Computed values

PET-OMat-S (machine-learned potential) predicts that monoclinic PdPtSi<sub>2</sub> (P2<sub>1</sub>/m) has a cell volume per atom of 15 Å³ per atom.
r2SCAN gives a neutral Ti vacancy defect (Vac<sub>Ti</sub>) in orthorhombic Ti<sub>2</sub>ZrO (Cmmm) (32-atom cell, from the pure elements) (remark: doubtful: it includes the strain energy of another functional's geometry) a formation energy of 2.1 eV.